DFT results

When Sr2TiPbO6 (space group P4/mmm) (at 7.5 GPa) is calculated with GGA-PBEsol, the volume strain ε_V is -4.289 %.